DFT results

gaseous PFBr2, name: dibromofluorophosphine by ωB97M-V//ωB97X-D3(BJ) -> VIE 10.28 eV
surface-mediated loss of the CH₃NC(CH₃)NCH₂ ligand, Rh(CH₃NC(CH₃)NCH₂)* → Rh* + CH₃NC(CH₃)NCH₂*, on Al/Rh-terminated RhAl(110) by rev-vdW-DF2 (remark: this method puts whole depositions too far uphill) -> reaction energy with each species adsorbed separately 0.01 eV